orthorhombic O4 Sn1 Te1 (Cmmm), P = 10 GPa
functional: DFT (PBEsol)
longest distance from Te to its first shell of neighbours: 2.141 Å
change in volume: -5.097 %